First-principles data

amorphous phase of InGaZnO₄ (270 K/ps quench), Zn atom (bonded to 4 O; 3.53 Å from the defect) at interstitial H (charge -1; as H on metal; nearest metals Ga at 1.6 Å, Ga at 2.0 Å, In at 2.6 Å, Zn at 3.5 Å and Zn at 3.5 Å) by LAK on r²SCAN geometries (remark: such values missed their lab check; a learned potential made the glass; usually not the lowest form at this charge) => quadrupole coupling C_Q of ⁶⁷Zn -21.2 MHz